Crystal & Symmetry & System & Theory & Remark & off-center displacement of As [Å] \\
\hline
ZnTe & F-43m & As on Te's site, charge -1 & r2SCAN & - & 0.00 \\
cassiterite (tin dioxide) & - & arsenic substituting for oxygen, q = +5, off-site relaxation to a geometry resembling As_i + neighboring vacancy & r2SCAN & its structure depends on the supercell's size & 1.51 \\